formula	system	method	remark	result
α-cristobalite SiO2(101) with 4.9 Si-H per nm²	etch step (*O)3SiH + H2O(g) → (*O)3Si(OH) + H2(g) (H2O replacing H), simulation cell of 1.63 nm²	transition-state theory on r²SCAN+rVV10	this method missed its lab check on barriers	log10 of the rate of crossing the barrier in s⁻¹ (from the gas at 1 Torr, per free site, 25 °C) -19.4; log10 of the rate of crossing the barrier in s⁻¹ (from the gas at 1 Torr, per free site, 250 °C) -10.2; log10 of the rate of crossing the barrier in s⁻¹ (from the gas at 1 Torr, per free site, 600 °C) -5.1; log10 of the rate constant of crossing the barrier in s⁻¹ (from the adsorbed state, 25 °C) -14.0; log10 of the rate constant of crossing the barrier in s⁻¹ (from the adsorbed state, 250 °C) -3.3
otherwise H-covered Si(110)	reaction SiHCl3(g) → SiCl3* + H* (dissociative adsorption) at two bonded surface atoms (bare Si and bare Si), 1.25 nm² cell	transition-state theory on HSE06-D3(BJ)//r²SCAN+rVV10 with a CCSD(T) cluster correction	r2SCAN+rVV10 missed its lab check on barriers	log10 of the rate of crossing the barrier in s⁻¹ (from the gas at 1 Torr, per free site, 400 °C) -1.5; log10 of the rate of crossing the barrier in s⁻¹ (from the gas at 1 Torr, per free site, 600 °C) -0.9; log10 of the rate of crossing the barrier in s⁻¹ (from the gas at 1 Torr, per free site, 800 °C) -0.4; log10 of the rate of crossing the barrier in s⁻¹ (from the gas at 1 Torr, per free site, 1000 °C) -0.1; log10 of the rate constant of crossing the barrier in s⁻¹ (from the adsorbed state, 400 °C) 6.4; log10 of the rate constant of crossing the barrier in s⁻¹ (from the adsorbed state, 600 °C) 7.6